Computed values

Calculations on a substrate-free HfO2 film 8 cation layers thick, cut parallel to the (001) plane of the tetragonal P42/nmc crystal (indices w.r.t. 3.6×3.6×5.2 Å cell, O swapped for 2 F on both sides, 2× per side per 25 Å²) with HSE06 on r2SCAN+rVV10 geometries (remark: not checked against measurements; the film left that phase as it relaxed, and what it became depends on the search) yield an excess energy normalised to surface area, averaged over both sides, taking the crystal and free HF and H2O at 0 K as zero of -1.204 J m⁻², a formation energy relative to bulk monoclinic P21/c and gas-phase HF and H2O at 0 K of -84.2 meV per cation, a reaction energy relative to the bare film per O replaced by 2 F, consuming HF and releasing H2O (negative if favorable) of -2.012 eV and an absolute electrostatic potential energy difference between the vacuum regions on either side of the slab of 0.00 eV.
Calculations on an unsupported 4-cation-layer (001) slab cleaved from ferroelectric o-Hf0.5Zr0.5O2 (Pca21) (adsorbate-free, polar axis c, Hf and Zr ordered in alternate layers, +/− faces defined by the as-cleaved polarization) with r2SCAN+rVV10 (remark: not checked against measurements; the film left that phase as it relaxed, and what it became depends on the search) yield a surface excess energy per unit area relative to the parent crystal, averaged over both sides of 1.793 J m⁻², an E − E(bulk monoclinic P21/c) of 779.0 meV per cation and a vacuum level difference between the polar faces (positive minus negative) of 0.00 eV.